Task: estimate the rev-vdW-DF2 result for the reaction H2O2* → OOH* + H* on Mo(110) precovered with 10.7 O per nm² (1.12 nm² cell) (remark: this method missed its lab check on clean surfaces' barriers; an adsorbed state may be short-lived; the layer has a lower arrangement that the search missed; only an estimate, as no saddle converged).
Answer: reaction barrier measured from the adsorbed reactant 0.88 eV

Task: estimate the PBEsol on HSE06 geometries result for Y on Al's site next to a vacancy of N in wurtzite AlN in P63mc (charge 0, spin 1/2, about Cs symmetry, nucleus: Al with 3 N at 1.87 to 1.92 Å, 2.93 Å from the atom with the most spin) (remark: the isotropic part lacks core polarization).
Answer: ²⁷Al isotropic hyperfine coupling constant 240 MHz and b(²⁷Al) = (A∥ − A_iso)/2 21.4 MHz

Task: estimate the HSE06-D3(BJ) on r²SCAN+rVV10 geometries result for one P atom on free-standing monolayer h-BN with a six-atom hole (one ring) (remark: barely checked against measurements).
Answer: atomic binding energy at the strongest binding site (free-atom reference, exothermic positive) 5.62 eV and ΔE_trap at the deepest site (relative to a pristine-sheet adatom, negative if trapped) -5.45 eV

Task: estimate the r²SCAN+rVV10 result for a Cl atom (in Cl2HSi; bonded to Si; one of 2 alike) of reacted SiHCl3 (split into Cl2HSi (on P) and Cl (on In)) on pristine InP(110) (at a coverage of 0.68/nm²) (remark: other products may be lower).
Answer: d_Cl-Si 2.07 angstrom and Δz above the uppermost heavy atom of the adsorbate-free surface 1.6 angstrom

Q: What does rev-vdW-DF2 give for Ni(tmeda)Cl2 adsorbed on Ni/Si-terminated NiSi(111) precovered with 2.6 N(CH3)2 per nm² (1.54 nm² cell, tmeda: tetramethylethylenediamine) (remark: an adsorbed state may be short-lived)?
A: The net adsorbate charge (Bader partitioning of the electron density) is -0.06 e, the adsorption-induced work function change is -0.63 eV and the largest harmonic frequency of the adsorbed species is 3074 cm⁻¹.

Task: estimate the scalar-relativistic PBE0 result for the isolated neutral La–Re diatomic system (most stable electronic state found, E = 0 for the dissociated atoms) (remark: not checked against measurements).
Answer: interaction energy ΔE_int at 0.9 Å 502.8 eV and interaction energy ΔE_int at 1 Å 311.3 eV

Task: estimate the harmonic transition-state theory on RPBE//rev-vdW-DF2 result for HCHO* → CH2* + O* on Ir(111) already carrying 7.8 × 10¹⁴ Cl adatoms/cm² (supercell area of 1.03 nm²) (remark: the layer rearranges into a higher form than its reference, and a lower one may exist; an adsorbed state may be short-lived; the barrier may be too high, as the path starts above the reactants' lowest state; the search may have missed a lower arrangement of the layer; a lower path, on which other bonds change too, may exist; the reactant is unbound in this method, so this means little).
Answer: 200 °C forward rate constant, log10(k/s⁻¹) -12.9, 300 °C forward rate constant, log10(k/s⁻¹) -8.4 and 400 °C forward rate constant, log10(k/s⁻¹) -5.3

Q: What does PBEsol (partly with r²SCAN force constants) + T-matrix and Boltzmann transport give for an Au-for-Si substitution (Au_Si) in zinc-blende GeSi in F-43m, no. 216 (modeled as ordered, q = +1 defects at 1E20/cm³, no phonon scattering by electrons or holes) (remark: the same calculation in r2SCAN missed its lab check on dopants that give free carriers; rough, as its electronic state depends on the k-points; the real, disordered material conducts heat much less well; the force constants are rough)?
A: The mean inverse phonon lifetime at 0.5 THz from defect-induced force-constant changes alone is 2.1 ns⁻¹, the mean inverse phonon lifetime at 1 THz from defect-induced force-constant changes alone is 370 ns⁻¹, the mean inverse phonon lifetime at 1.5 THz from defect-induced force-constant changes alone is 120 ns⁻¹, the mean inverse phonon lifetime at 2 THz from defect-induced force-constant changes alone is 56 ns⁻¹, the mean inverse phonon lifetime at 3 THz from defect-induced force-constant changes alone is 110 ns⁻¹ and the mean inverse phonon lifetime at 4 THz from defect-induced force-constant changes alone is 98 ns⁻¹.

Q: What does ωB97X-D3(BJ) give for gaseous Cr(CO)5(NCMe)⁻ (doublet, in loosely held pieces, anion of: (acetonitrile)pentacarbonylchromium)?
A: The smallest Cr–C separation is 1.816 angstrom and the d(Cr–N) is 6.555 angstrom.

Task: estimate the r²SCAN+rVV10 result for (001)-oriented monoclinic P21/c Hf0.5Zr0.5O2 between two O-ended RuO2(100) electrodes, short-circuited (8 cation planes thick, ordered alloy, clamped to the polar phase's lattice, twofold axis a along the polar phase's long axis, rutile RuO2 strained to fit the film, abrupt single-domain model, at the narrower of its two interfaces) (remark: not checked against measurements; the film reconstructed here).
Answer: areal density of O(film)–Ru(electrode) contacts 6.3 per nm², d_min(O_film–Ru_electrode) 1.89 angstrom, avg. contact length, film O to electrode Ru 1.99 angstrom, areal density of Zr(film)–O(electrode) contacts 5.0 per nm², d_min(Zr_film–O_electrode) 2.09 angstrom and avg. contact length, film Zr to electrode O 2.37 angstrom

Task: estimate the PBEsol result for the band of the torsion of OH bonded to Ge (the higher in wavenumber of 2 such; one mode per cell) at the reacting site after the step O-H* + SiMe3(NMe2) → O-SiMe3* + HNMe2 on Ge(100)-(2×1):H,OH (one of each per dimer, OH at the same end of every dimer in a row) (1.3 nm² surface cell) (remark: not checked against measurements; the product may have lower forms).
Answer: IIR per cell (E ⊥ surface) 0.3 km/mol

Q: What does HSE06 on r²SCAN geometries give for a Zn atom (bonded to 4 O; 3.63 Å from the defect) at an O vacancy (charge 0; the missing O was bonded to 2 Ga and 1 Zn; nearest metals Zn at 1.5 Å, Ga at 1.9 Å, Ga at 2.4 Å, Zn at 3.2 Å and Zn at 3.4 Å) in amorphous gallium-zinc oxide (1:2 Ga:Zn) (remark: such values missed their lab check; a learned potential made the glass)?
A: The ⁶⁷Zn quadrupolar coupling constant C_Q is -15.2 MHz.

Task: estimate the r²SCAN+rVV10 result for an Al interstitial defect (Al_i) in zinc-blende CdTe (remark: the spin is unsure; a lower state may be missing; the guest may have taken a host atom's site).
Answer: number of unpaired electrons (q = +2) 1, number of unpaired electrons (q = +1) 0.0 and Al local moment for q = +2 (PAW sphere) 0.01 μB

Task: estimate the B3LYP-D4/C-PCM result for the intermediate in the aqueous cleavage of the Si-O bond of Si(CH3)(OH)2-OH (a cluster model of a low-k organosilicate) by water (3 further explicit waters, in pure water, associative path; at this point: adduct).
Answer: length of the Si–O bond to the leaving group 1.731 angstrom

Task: estimate the RPBE//rev-vdW-DF2 result for atomic H adsorbed on Al-terminated θ-CuAl2(001) precovered with 2.2 hfac per nm² (1.83 nm² cell, hfac: hexafluoroacetylacetonate) (remark: the same calculation in rev-vdW-DF2 missed its lab check on clean surfaces; the layer rearranges into a lower form than its reference; the search may have missed a lower arrangement of the layer; the clean surface's cell may differ in width).
Answer: change in adsorption energy relative to the clean surface (positive = weaker binding) 0.01 eV

Q: What does PBEsol on HSE06 geometries give for a Cr-for-Mg substitution (Cr_Mg) in MgO in Fm-3m, no. 225 (charge state +1, S = 3/2, approximately Oh symmetry)?
A: The integrated spin density summed over all Cr sites is 2.76 electrons, the integrated spin density summed over all Mg sites is 0.03 electrons and the integrated spin density summed over all O sites is 0.22 electrons.